DFT results

Within transition-state theory on rev-vdW-DF2//r²SCAN+rVV10, the reaction MoO2Cl2 → MoOCl2* + O* at a full inhibitor layer of methanethiol (bound by MeSH → CH3S* + ½ H2; 7.8 per nm²) on clean Mo(110) (1.54 nm² supercell, gas pressure 10 Pa) (remark: not checked against measurements; from a constrained structure, not a true saddle; the top may be a constrained point on the way into the layer; with estimated vibrations) is found to have a log10 of the back-reaction rate constant in s⁻¹ at 400 °C of 4.8.
GB diffusion of Zn in the Σ5 (310)[001] symmetric tilt GB of fcc Cu was studied in GGA-PBEsol (remark: the same calculation in r2SCAN missed its lab check), where its relative energy of substitutional Zn, referenced to the most stable Zn state there equals 0.00 eV, its relative stability of the Zn_Cu–V_Cu pair (energy above the most stable Zn state there) equals 0.65 eV and its ΔE of the Zn interstitial or interstitialcy vs. the most stable Zn configuration there equals 0.30 eV.
the C54 TiSi2 (113) twin boundary with interstitial nitrogen (solute density 1.4 per nm², axis labels chosen so that a < b < c) was studied in RPBE (remark: not checked against measurements), where its lowest segregation energy relative to the same kind of site in bulk TiSi2 (negative if bound) equals -1.73 eV.
the exchange reaction TaCl5(g) + Al(CH3)3(g) → Ta(CH3)Cl4(g) + Al(CH3)2Cl(g) was studied in collision theory for hard spheres 5 Å across (remark: not checked against measurements; no saddle was found, and the real rate may be far lower), where its upper bound on log10(k∞/cm³ molecule⁻¹ s⁻¹) at 100 °C equals -9.5, its upper bound on log10(k∞/cm³ molecule⁻¹ s⁻¹) at 200 °C equals -9.5, its upper bound on log10(k∞/cm³ molecule⁻¹ s⁻¹) at 300 °C equals -9.5 and its upper bound on log10(k∞/cm³ molecule⁻¹ s⁻¹) at 400 °C equals -9.4.
Within r²SCAN+rVV10, the reaction Si-O + H2O → Si-OH + H-O of one molecule with one Si-O bond in amorphous HfSiO4 (at one 1.62 Å bond picked as typical, with the attacked Si bonded to 4 O, and the leaving O to 2 Si at an angle of 133° to the bond) (remark: a learned potential made the glass) is found to have a zero-point energy correction to the pre-reaction complex energy (relative to the free gas and the empty glass) of 0.09 eV and a ZPE(TS) − ZPE(free gas) − ZPE(empty glass) of 0.02 eV.
YIr3 (R-3m) (r2SCAN structure) was studied in LAK, where its (ρ₀λ)_a, constant mean free path equals 16.5 ×10⁻¹⁶ Ω m², its product of bulk resistivity and electron mean free path for current along c, with constant mean free path equals 13.4 ×10⁻¹⁶ Ω m² and its ρλ product (constant mean free path, from the direction-averaged conductivity) equals 15.3 ×10⁻¹⁶ Ω m².
An yttrium atom occupying an aluminum lattice site in α-alumina (charge +1, spin 1/2, about C1 symmetry, nucleus: O with 4 Al at 1.87 to 2.01 Å, 2.49 Å from the atom with the most spin) was studied in DD-PBE0 on HSE06 geometries, where its isotropic hyperfine interaction with the oxygen-17 nucleus equals -12.7 MHz, its anisotropic part b of the ¹⁷O hyperfine interaction (A∥ = a_iso + 2b) equals -13.6 MHz and its Voronoi spin population of the atom equals 0.074 electrons.
Within LC-ωPBE, Si dangling bond back-bonded to two Si and one O near the interface of the Hf0.5Zr0.5O2/SiO2/Si(001) stack (0.5 Å into the Si from interface 4, the lower (001) face of Si against SiO2, total charge 0, reaction: Si• + H2 → Si-H + H) (remark: one path at one site in one model; the released atom ends up bonded, not free; the same calculation in HSE06 missed its lab check) is found to have an initial-state energy relative to the isolated neutral dangling bond and gas-phase H2 of -0.10 eV, a transition-state energy relative to the isolated neutral dangling bond and gas-phase H2 of 0.84 eV, an EFS − E(DB⁰) − E(H2, gas) of -0.62 eV and a reaction energy from isolated reactants to isolated products of 0.79 eV.
Within HSE, a fluorine–vacancy defect pair (F(O)–V(Ga)) in beta-gallium oxide (C2/m, monoclinic) (charge 0, spin 1, on the Ga site with 4 O at a mean 1.84 Å and the O site with 3 Ga at a mean 1.91 Å, about C1 symmetry, nucleus: F with 2 Ga at 1.95 to 1.97 Å, part of the defect, 6.33 Å from the atom with the most spin) (remark: in a test radical the isotropic part was over 25% off the all-electron value) is found to have a ¹⁹F hyperfine A-tensor eigenvalue with the smallest absolute value of -1.06 MHz, a ¹⁹F principal hyperfine coupling constant (intermediate in magnitude) of -1.56 MHz, a largest-magnitude principal value of the ¹⁹F hyperfine tensor of 2.36 MHz and a core-electron contribution A1c to the ¹⁹F Fermi contact term of -0.39 MHz.
Within transition-state theory on HSE06-D3(BJ)//r²SCAN+rVV10, the reaction C4H10O3P* + H* → C4H10 + HO3P* at a full inhibitor layer of butylphosphonic acid (bound by BuPO3H2 + OH* → PC4H10O3* + H2O; 3.4 per nm²) on non-crystalline SiO2 with 4.1 surface OH groups per square nanometer (slab cell with a surface area of 1.45 nm²) (remark: r2SCAN+rVV10 missed its lab check on layers' densities and losses; one patch of a glass that a learned potential made; the slab has a lower form; with estimated vibrations) is found to have a lg(k_forward/s⁻¹) at 250 °C of -20.5.
A hydrogen atom occupying an oxygen lattice site in rhombohedral lanthanum aluminate (R-3c, rhombohedral) (chemical potentials referenced to the elemental phases) was studied in HSE (remark: not checked against measurements), where its midgap formation energy equals 3.81 eV, its q minimizing the formation energy E_f(q) at EF = Eg/2 above the VBM equals 1 e and its E_form at the VBM (q = +1) equals 1.10 eV.
An O atom (bonded to 1 In, 1 Ga and 2 Zn at 1.83 to 2.17 Å) in InGaZnO4 quenched into the amorphous state at 3 K ps⁻¹ (pristine structure from quench run 2) was studied in r²SCAN with semicore states (remark: such values missed their lab check; a learned potential made the glass), where its C_Q(¹⁷O) equals 3.28 MHz.
Within PBEsol on HSE06+D3(BJ) geometries, the model's 16 W atoms bonded to six S in the monolayer WS2 in a stack of a-HfO2 on monolayer WS2 (remark: atoms' shifts narrowly missed their lab check; one small model of the interface) is found to have a mean initial-state W 4f binding-energy shift (relative to the mean line inside the monolayer WS2) of 0.00 eV, a lowest initial-state W 4f binding-energy shift (relative to the mean line inside the monolayer WS2) of -0.06 eV and a highest initial-state W 4f binding-energy shift (relative to the mean line inside the monolayer WS2) of 0.08 eV.
the gas-phase dissociation Rh(dmae)2⁻ → Rh(dmae) + dmae⁻ (dmae: 2-dimethylaminoethoxo) was studied in ωB97M-V//ωB97X-D3(BJ) (remark: not checked against measurements; a ground state's spin is unsure; spin-contaminated), where its fragmentation energy at 0 K equals 3.45 eV.
Within scalar-relativistic r²SCAN, an isolated system of one neutral beryllium atom and one neutral tungsten atom (lowest-energy spin-unrestricted solution found) is found to have a Nα − Nβ at R = 2.2 Å of 6.
One HCl molecule in amorphous hydrogenated silicon carbide (a-SiC:H) containing 42 at.% hydrogen (Si40C44H60 model) (most stable site in a single supercell, center 2.29 Å from the nearest unperturbed host atom, shortest guest–host distance d(H–C) = 1.70 Å) was studied in rev-vdW-DF2 on r²SCAN+rVV10 geometries (remark: not checked against measurements; the glass is a bond-switching model; for the intact gas, which may also react with the glass), where its solution energy E_sol (gas-phase reference, negative = bound) equals -0.08 eV.
the unimolecular decomposition Ge(O)H2⁻ → O + GeH2⁻ in vacuum was studied in ωB97M-V//ωB97X-D3(BJ) (remark: not checked against measurements), where its fragmentation energy at 0 K equals 4.47 eV.
MoI3 adsorbed on Mo/N-terminated β-Mo2N(001) was studied in detailed balance with unit sticking on RPBE//rev-vdW-DF2 (remark: the same calculation in rev-vdW-DF2 missed its lab check on binding energies; some starts fell apart, so it may be short-lived), where its log₁₀ of the desorption rate coefficient in s⁻¹ at 200 °C equals -16.5, its log₁₀ of the desorption rate coefficient in s⁻¹ at 300 °C equals -10.5 and its log₁₀ of the desorption rate coefficient in s⁻¹ at 400 °C equals -6.4.
the aqueous oxidation of the Si-H bond of Si(OSiH3)(SiH3)(OH)-H (a cluster model of silicon with oxygen) by H2O2 (microsolvated by 3 additional H2O, etchant at 1 M, multistep oxidative route, not the lowest identified) was studied in LC-ωPBE-D3(BJ)/SMD//B3LYP-D4 (remark: this method missed its lab check), where its Gibbs free energy barrier at 25 °C (largest rise from the reactants or any preceding minimum) equals 148.1 kJ mol⁻¹.
LaPtAl (Pnma) (axes b < a < c) was studied in r²SCAN, where its a-axis lattice constant equals 7.299 angstrom, its lattice parameter b equals 4.564 angstrom and its c-axis lattice parameter equals 7.843 angstrom.
Within r²SCAN-D4//ωB97X-D3(BJ), the gas-phase dissociative electron attachment e⁻ + Co(allyl)(CO)2 → Co(CO)2⁻ + allyl (remark: not checked against measurements; the double hybrid and the other functionals disagree; a ground state's spin is unsure) is found to have a thermochemical threshold at 0 K of 1.76 eV.
Al3 cluster adsorbed on clean NiAl(110) (lowest-energy structure found, unreacted with the surface) was studied in RPBE (remark: the same calculation in r2SCAN+rVV10 missed its lab check), where its binding energy per atom relative to isolated adatoms (positive = bound) equals 0.24 eV, its ΔE for detaching one adatom to infinite separation on the surface equals 0.37 eV, its formation energy per atom with respect to bulk metal equals 0.13 eV and its energy released per atom on forming the adsorbed cluster from free gas-phase atoms (positive if exothermic) equals 3.03 eV.
H occupying an interstitial site at the coincidence-site-lattice (CSL) interface of tetragonal MoSi2(110) and WC-structured TaN(0001) with N termination (area per solute 0.71 nm², supercell with 4:9 surface cells, rotation angle 0.1°, in-plane strains in TaN of 2.8% and 2.5%) was studied in r²SCAN (remark: not checked against measurements; an idealized interface, with no sites tried inside the TaN; the host has moments that may be an artifact; the fracture surfaces are metastable), where its free-surface segregation energy from an interstitial site in bulk MoSi2 (negative if bound), solute on the TaN fracture surface equals -2.50 eV.
A ruthenium atom occupying a titanium lattice site in TiN (titanium nitride) (Fm-3m, cubic) was studied in optB86b-vdW on r²SCAN geometries (remark: not checked against measurements), where its solution energy of Ru relative to bulk Ru and bulk Ti equals 4.98 eV.
Within rev-vdW-DF2, Ru(PF3)* dissociation to Ru* + PF3* over Al-terminated RuAl(100) is found to have a ruthenium-phosphorus distance in the activated complex (bond being broken) of 3.61 angstrom, a ν_imag of the transition state (magnitude, slab frozen) of 46 cm⁻¹, a net Bader charge of the adsorbate at the transition state of -2.15 e and a zero-point energy contribution to the forward activation barrier of -0.04 eV.
A Zn atom (neighbours O at 1.91, 1.91 and 2.10 Å; nearest metal Zn at 2.77 Å; 2.08 Å from the defect) with the most spin in its sphere at an O vacancy (charge +1; the missing O was bonded to 4 Zn; nearest metals Zn at 1.8 Å, Zn at 2.0 Å, Zn at 2.1 Å, Ga at 2.9 Å and Zn at 3.0 Å) in amorphous GaZnO_x (Ga/Zn = 1/2) was studied in r²SCAN (remark: a learned potential made the glass; this form is never the stable one in HSE06), where its l = 0 component of the spin population in the atom's PAW augmentation sphere equals 0.041 electrons, its atomic p spin population (PAW sphere) equals 0.047 electrons and its local d spin magnetization in the PAW sphere equals 0.006 electrons.
Within harmonic transition-state theory on r²SCAN+rVV10//rev-vdW-DF2, the reaction IrCp(CO)* → Ir(CO)* + (Cp)* on Ir(111) (remark: the same calculation in rev-vdW-DF2 missed its lab check on barriers) is found to have a log₁₀ of the forward rate constant kf (s⁻¹) at 200 °C of 7.1, a log₁₀ of the forward rate constant kf (s⁻¹) at 300 °C of 7.9, a log₁₀ of the forward rate constant kf (s⁻¹) at 400 °C of 8.4 and a log10 of the reverse rate constant in s⁻¹ at 300 °C, per site at unit coverages of 9.0.
Within r²SCAN on r²SCAN+rVV10 geometries, a slab model of the monoclinic Hf0.5Zr0.5O2 (-101) surface (P21/c, free-standing, 5 cation layers) (Hf planes alternating with Zr planes, no capping or adsorbates) (remark: not checked against measurements) is found to have a surface energy (mean of both faces) of 1.53 J m⁻², an energy above the bulk monoclinic (P21/c) polymorph of 670.3 meV per cation and an absolute difference in E_vac between the top and bottom surfaces of 0.05 eV.
Within transition-state theory on HSE06-D3(BJ)//r²SCAN+rVV10 with a ωB97M-V cluster correction, the etch step (*Si)(*SiF)SiF2 + HF(g) → (*Si)SiF3 + *SiHF (HF breaking the Si-Si chain bond; once the site has reacted with 1 F2) on F-terminated Si(110) (one F per surface Si atom) (1.25 nm² slab model) (remark: r2SCAN+rVV10 missed its lab check on barriers) is found to have a log₁₀ of the barrier-crossing rate (s⁻¹ per free site) from the gas phase at 25 °C and 1 Torr of -21.3, a log₁₀ of the barrier-crossing rate (s⁻¹ per free site) from the gas phase at 250 °C and 1 Torr of -11.1, a log₁₀ of the barrier-crossing rate (s⁻¹ per free site) from the gas phase at 600 °C and 1 Torr of -5.6, a log₁₀ of the surface reaction rate constant k (s⁻¹) from the adsorbed state at 25 °C of -15.8 and a log₁₀ of the surface reaction rate constant k (s⁻¹) from the adsorbed state at 250 °C of -4.0.
SiCl2SiCl3* on Co/Si-terminated CoSi2(110) was studied in RPBE//rev-vdW-DF2 (remark: the same calculation in rev-vdW-DF2 missed its lab check), where its formation energy relative to HCl(g), SiH4(g) and H2(g) equals -3.54 eV.
The reaction H2 → H* + H* on pristine NiSi(010) in the Pnma setting, where b is the smallest lattice parameter (slab cell with a surface area of 1.13 nm²) was studied in r²SCAN+rVV10 (remark: the slab has a lower form), where its H-H distance at the transition state, for a bond that the reaction breaks equals 1.44 angstrom, its lower bound on the imaginary frequency of the transition state equals 789 cm⁻¹ and its zero-point energy correction to the transition-state energy relative to the separated reactants equals 0.03 eV.
dissociative electron attachment to gas-phase BiH2 yielding BiH⁻ + H was studied in ωB97M-V//ωB97X-D3(BJ) (remark: not checked against measurements), where its thermochemical threshold at 0 K equals 0.89 eV.